First-principles data

At the HSE06-D3(BJ)//r²SCAN+rVV10 with a ωB97M-V cluster correction level, the reaction O-SiH2(NHtBu)* + N2O → O-SiH(NHtBu)(OH)* + N2 (oxidant's insertion; following O-H* + SiH2(NHtBu)2 → O-SiH2(NHtBu)* + tBuNH2; the grafted Si is bonded to one O of the surface) on hydroxylated α-cristobalite SiO₂(101) (single silanols, 4.9 OH/nm²) (slab area 1.63 nm² per cell) (remark: not checked against measurements; a lower path may exist) shows an activation barrier (from the adsorbed state) of 2.12 eV, a transition-state energy (relative to the separated reactants) of 1.83 eV, a reverse barrier (from the adsorbed products) of 6.78 eV and an overall barrier (largest rise from any state to a later one, desorption included) of 2.12 eV.